Calculated properties

Crystal & Space group & Functional & Result \\
\hline
Ti$_{3}$Fe & #71 & r²SCAN & atomic volume 15.1 Å³ per atom \\
Ni$_{2}$PdSi$_{4}$ & #12 & r²SCAN & ΔE$_{f}$ -0.37 eV/atom \\